First-principles data

- wurtzite aluminium nitride [P6_3mc, hexagonal], Zn_Al defect, charge 0, spin 1/2, about C3v symmetry, nucleus: Al with 4 N at 1.89 to 1.90 Å, 2.89 Å from the atom with the most spin: DFT-HSE06 (remark: the isotropic part lacks core polarization) ²⁷Al Fermi contact coupling A_iso 6.52 MHz, axial part b of the aluminum-27 hyperfine interaction (A∥ = A_iso + 2b) 0.40 MHz
- theta-Al2O3 [C2/m], N on O's site next to a vacancy of Al, charge -3, spin 1/2, on the Al site with 4 O at a mean 1.77 Å and the O site with 3 Al at a mean 1.83 Å, about Cs symmetry, nucleus: Al with 5 O at 1.87 to 2.06 Å and 1 N at 1.92 Å, 1.92 Å from the atom with the most spin, mean of 2 alike: DD-PBE0 on HSE06 geometries (remark: the isotropic part lacks core polarization) ²⁷Al Fermi contact coupling A_iso -30.6 MHz, axial part b of the aluminum-27 hyperfine interaction (A∥ = A_iso + 2b) 2.24 MHz